First-principles data

* YAu<sub>2</sub>In<sub>2</sub> (#139): vdW-DF3-opt2 electronic density of states near the Fermi level (within about 0.2 eV) 0.472 states/eV per atom
* Zr<sub>4</sub>InAl (#187): HSE electronic density of states near the Fermi level (within about 0.2 eV) 0.794 states/eV per atom
* Ta<sub>2</sub>Os (#164): WC electronic density of states near the Fermi level (within about 0.2 eV) 0.400 states/eV per atom
* La2Y2PSbBi2 (P2/m), -2.4% biaxial strain in the (100) plane: DFT-LDA electronic density of states near the Fermi level (within about 0.2 eV) 0.176 states/eV per atom, energy relative to the unstrained structure 10.34 meV per atom, average in-plane stress (σ<sub>xx</sub> + σ<sub>yy</sub>)/2 (tensile > 0) -2.388 GPa
* Ti3WNi2 (P4/mmm): WC electronic density of states near the Fermi level (within about 0.2 eV) 1.190 states/eV per atom
* Ti6Al2N (P-3m1): HSE electronic density of states near the Fermi level (within about 0.2 eV) 0.675 states/eV per atom
* Zr2O (P-3m1): mBEEF electronic density of states near the Fermi level (within about 0.2 eV) 0.268 states/eV per atom, mean Fermi speed 6.133 10⁵ m/s
* Zr<sub>3</sub>SeTe<sub>5</sub> (#156), (0001) biaxial strain, ε<sub>∥</sub> = +1.6%, ε<sub>⊥</sub> = 0: r²SCAN+rVV10 electronic density of states near the Fermi level (within about 0.2 eV) 0.177 states/eV per atom
* BaLaZn<sub>2</sub>Ge<sub>2</sub> (#164): r²SCAN electronic density of states near the Fermi level (within about 0.2 eV) 0.503 states/eV per atom, ħω_p (directional average) 2.264 eV, Drude plasma frequency for light polarized in the basal plane 2.690 eV, unscreened plasma frequency along c 0.948 eV, product of resistivity and electron mean free path, averaged over directions 30.50 10⁻¹⁶ Ω m², ρλ perpendicular to the c-axis 22.39 10⁻¹⁶ Ω m²
* Zr<sub>4</sub>AlGe (#97): HSE electronic density of states near the Fermi level (within about 0.2 eV) 0.558 states/eV per atom, Hill shear modulus 78.57 GPa, VRH Young's modulus 192.4 GPa, elastic stiffness constant C<sub>11</sub> 188.8 GPa, elastic stiffness constant C<sub>12</sub> 67.48 GPa, elastic stiffness constant C<sub>13</sub> 76.28 GPa
* InZrCu4 (F-43m): DFT-LDA electronic density of states near the Fermi level (within about 0.2 eV) 0.657 states/eV per atom
* SrMgCu<sub>2</sub>Ga<sub>2</sub> (#164), at the lattice parameters of SrMgAu<sub>2</sub>Ga<sub>2</sub>: optB88-vdW electronic density of states near the Fermi level (within about 0.2 eV) 0.412 states/eV per atom
* Y<sub>3</sub>IrZn<sub>2</sub>Al<sub>3</sub> (#189): WC electronic density of states near the Fermi level (within about 0.2 eV) 0.916 states/eV per atom
* Zr<sub>4</sub>Cu<sub>3</sub>In (#123): BEEF-vdW electronic density of states near the Fermi level (within about 0.2 eV) 1.121 states/eV per atom
* Y<sub>3</sub>GaN (#221), ε_[001] = -0.8%, uniaxial: r²SCAN electronic density of states near the Fermi level (within about 0.2 eV) 0.365 states/eV per atom, ħω_p (directional average) 3.267 eV, Drude plasma frequency for light polarized in the basal plane 3.273 eV, unscreened plasma frequency along c 3.254 eV, product of resistivity and electron mean free path, averaged over directions 22.33 10⁻¹⁶ Ω m², ρλ perpendicular to the c-axis 22.23 10⁻¹⁶ Ω m²
* IrPtAl<sub>2</sub> (#65): WC electronic density of states near the Fermi level (within about 0.2 eV) 0.236 states/eV per atom, mean Fermi speed 9.106 10⁵ m/s